Simulation summary

According to N12-SX, LiUN2 (space group I4_1/amd, tetragonal) has a total magnetic moment per atom of 0.25 μ_B/atom.
According to r2SCAN, the In3GaN4(11-20) surface (space group R-3m, rhombohedral) (4.8 Å film) has a mean nearest-neighbour distance of 2.198 Å, a vertical distance between the film's topmost and bottommost nuclei of 3.313 Å and a separation of the closest pair of atoms of 2.058 Å.
At the PBEsol+DMFT level, A15 Nb3Al shows a largest persistent d-electron local moment in the paramagnet of 0.194 Bohr magnetons, a largest instantaneous d-electron local moment of 1.744 Bohr magnetons and a quasiparticle mass renormalization of 1.133.
At the r2SCAN level, tantalum on the hafnium site (site 2 of 2) in HfAs (space group R3m, rhombohedral) (1 in 14) shows a near-Fermi-level density of states (DOS, window half-width ≈ 0.4 eV) of 0.355 states/eV per atom.
According to HSE06, chromium on the tantalum site in Ta2GaC MAX phase (1 in 16) has a near-Fermi-level density of states (DOS, window half-width ≈ 0.4 eV) of 0.289 states/eV per atom.
According to PBEsol, a (100) film of NbRh5 (about 8 Å thick, with Ta for the outermost Nb) has a near-Fermi-level density of states (DOS, window half-width ≈ 0.2 eV) of 1.350 states/eV per atom.
According to PBEsol, Bi substituting for Nb in A15 Nb3Sn (space group Pm-3n) (1 in 24) has a cell parameter a of 5.284 Å, an average distance from the impurity site to the 14 nearest atoms of 3.149 Å and a volume change per atom of 1.624 %.
According to LDA, the (010) surface of HgZnS2 (space group Pmn21) (8.0 Å film) has an IP of 5.99 eV.
According to optPBE-vdW, the Mg2MnSe3(100) surface (space group Imm2, orthorhombic) (8.4 Å film) (remark: not the ground state; doubtful: it includes the strain energy of another functional's geometry) has a surface formation energy of 0.57 J/m2.
At the PBEsol level, the VMo11(001) surface (space group Immm, orthorhombic) (6.6 Å film) shows a surface formation energy of 3.19 J/m2.
According to r2SCAN+D3(BJ), a two-dimensional (2D) nanosheet of Sb2S2Te (space group R3m, rhombohedral) (1 layer) has a heat of formation of -0.19 eV per atom.
At the PBEsol level, the (001) surface of MgNi4As2 (space group P42/mnm) (7.3 Å film) shows an electron work function of 4.74 eV.